Computed values

[RPBE//r2SCAN+rVV10] SnF4(001), reaction Sn* + 4 F* + SiBr4(g) → Sn vacancy + SnF3Br(g) + SiFBr3(g) at a top Sn atom (originally bonded to 6 F), 1.65 nm² cell (remark: r2SCAN+rVV10 missed its lab check on which materials etch): overall ΔE per removed atom = 0.42 eV
[r2SCAN+rVV10] bulk LiF crystal (space group Fm-3m), etch reaction LiF(s) + Hacnac(g) → Li(acnac)(g) + HF(g) (acnac = 4-iminopent-2-en-2-olate): overall ΔE per removed atom = 2.71 eV